tetragonal BaMn₂Sn₂ intermetallic in I4/mmm, (101) surface, outermost layer a half-occupied layer of Ba, subsurface Mn / r²SCAN / outer atoms move out from slab middle (Ba): -0.24 Å
ordered ferroelectric Hf₀.₅Zr₀.₅O₂, interstitial Cu diffusion, q=+2, unpaired electrons: 1 / r²SCAN / migration barrier (along [1 0 0]): 1.84 eV / upper bound on the migration barrier (within the (0 1 0) plane): 2.20 eV / upper bound on the migration barrier (in all three dimensions): 3.45 eV
DyFe2SiC in Cmcm, (112) surface, ending in Fe over Si / r²SCAN (remark: 4f moments left out) / moment within spheres of topmost atoms (Fe): 2.11 μB
B-Nb2O5 in C2/c, interstitial Nb / HSE (remark: further charges may be stable) / transition level above valence band (+2/+1): 3.41 eV / transition level below conduction band (+2/+1): 0.69 eV
triclinic calcium chromium nitride Ca₂CrN₃ in P1̄, neutral N vacancy, site 2i at 0.31 0.9 0.49, N-rich / r²SCAN / unrelaxed formation energy: 3.26 eV / change of net moment: 1 μB
orthorhombic barium yttrium telluride BaY₂Te₄ in Pnma, N substituting for Te, site 4c at 0.09 0.25 0.58, in the growth that favours it most / r2SCAN+rVV10 with HSE06 band edges / formation energy with Fermi level in mid gap: 1.47 eV
Mg₀.₆₂₅Zn₀.₃₇₅Se in P6₃mc, disordered solid solution / r2SCAN+rVV10 / volume: 24.7 Å³/atom
monoclinic LiTlHPO₃ in C2, self-trapped electron polaron / r2SCAN+rVV10 / trapping energy: 0.86 eV / level below conduction band: 1.85 eV / distortion energy: 0.99 eV
zinc-blende Si₀.₅Ge₀.₅, complex of As substituting for Si and a Ge vacancy, an ordered alloy / HSE (remark: As_Si–v_Ge(-2) can rearrange into a lower defect; As_Si–v_Ge(-3) can rearrange into a lower defect; at or just beyond a band edge in HSE06) / transition level above valence band (-2/-3): 1.17 eV / transition level below conduction band (-2/-3): -0.07 eV
orthorhombic calcium lutetium oxide CaLu₂O₄ in Pnma, Lu self-interstitial / r2SCAN with HSE06 band edges (remark: further charges may be stable) / unpaired electrons (charge +3): 0.00 / unpaired electrons (charge +2): 1
orthorhombic manganese sulfide MnS₂(101) surface in Pnnm, outermost layer S, subsurface Mn / r²SCAN / work function: 5.56 eV
orthorhombic calcium gallium arsenide Ca₅Ga₂As₆ in Pbam, Ga vacancy, in the growth that favours it most / r2SCAN with HSE06 band edges (remark: further charges may be stable) / formation energy with Fermi level in mid gap: 1.80 eV
orthorhombic bismuth tantalum oxide BiTaO₄ in Pnna, Bi on the Ta site / DD-RSH-CAM / transition level above valence band (+2/+1): 0.83 eV / transition level below conduction band (+2/+1): 4.39 eV / transition level above valence band (+1/0): 1.03 eV / transition level below conduction band (+1/0): 4.19 eV / transition level above valence band (0/-2): 2.78 eV / transition level below conduction band (0/-2): 2.44 eV
orthorhombic BeGeAsP(110) surface in I2₁2₁2₁, outermost layer P, subsurface BeGe, from the bulk band edges / HSE / ionization energy: 5.54 eV
Sr4Mg3Ag in P4/mmm / r²SCAN / nearest neighbours (Sr–Ag): 3.45 Å / nearest neighbours (Sr–Mg): 3.59 Å
cubic GaP, complex of N substituting for P and a P vacancy / HSE (remark: N_P–v_P(-3) can rearrange into a lower defect; N_P–v_P can rearrange into a lower defect; v_P(-3) can rearrange into a lower defect; v_P can rearrange into a lower defect; a lower state of v_P(-3) may be missing) / binding energy (positive if they attract) (Fermi level at the conduction band's bottom): 0.39 eV
monoclinic La₅Ru₂ intermetallic in C2/c, neutral Ru vacancy, Ru-rich / r²SCAN / formation energy: 1.27 eV
beta-Ga₂O₃, complex of Sn substituting for Ga and a Ga vacancy / r²SCAN (remark: Sn_Ga–v_Ga can rearrange into a lower defect) / transition level above valence band (0/-2): 0.92 eV
orthorhombic La₄CoSnBi intermetallic in Cmcm, (110) surface, outermost layer Co, subsurface Bi / r²SCAN / work function: 3.49 eV
B2 ErAu(100) surface, outermost layer a half-occupied layer of Au, subsurface Er / r²SCAN / work function: 4.13 eV
orthorhombic Zn₅Al₃ intermetallic in Cmmm, (110) surface, outermost layer a half-occupied layer of Zn, subsurface ZnAl / r²SCAN / outer atoms move out from slab middle (Zn): -0.17 Å
Ti3O3N2 in Cmcm, self-trapped hole / r²SCAN (remark: no self-trapped carrier was found) / trapping energy: 0.00 eV
cubic Mg₃Si₆P₈ in P4₃32, As substituting for P, site 8c at 0.35 0.35 0.35, in the growth that favours it most / r2SCAN with HSE06 band edges / formation energy with Fermi level at valence band top (charge 0): 0.05 eV / formation energy with Fermi level at valence band top (charge -2): 5.92 eV
M'-YTaO₄ in P2/c, N substituting for O, site 4g at 0.27 0.44 0.99 / r2SCAN with HSE06 band edges (remark: further charges may be stable) / transition level above valence band (+3/+2): 1.63 eV / transition level below conduction band (+3/+2): 4.04 eV / transition level above valence band (+2/+1): 1.70 eV / transition level below conduction band (+2/+1): 3.97 eV / transition level above valence band (+1/0): 1.74 eV / transition level below conduction band (+1/0): 3.94 eV